| compound | symmetry | functional | result |
|---|---|---|---|
| Zn2CuCa2P3 | P6_3/mmc | r²SCAN+rVV10 | magnetic moment per atom 0.00 μB/atom |
| BeLu2O4 | Pnma | r²SCAN | V/N 12.3 Å3/atom |
| (100)-oriented L10 GaTi surface | - | r²SCAN+rVV10 | E_vac − EF 4.56 eV |
| BaNiF6 | R-3m | r²SCAN+U | V/N 13.5 Å3/atom |
| Al2Ni3Si | Cmcm | r²SCAN | V/N 11.3 Å3/atom |
| Heusler YPd2Pb | Fm-3m | r²SCAN | magnetic moment per atom 0.00 μB/atom |
| WSe2: monolayer WSe2 with 2 O and 1 H added, and 1 Se removed, structure 658460 | - | PBEsol | energy difference ΔE with respect to the starting configuration -1.90 eV |
| Sr2NI | R-3m | r²SCAN+rVV10 | calculated density 4.94 g/cm3; energy relative to competing phases -82 meV per atom; cohesive energy per atom 3.88 eV atom⁻¹ |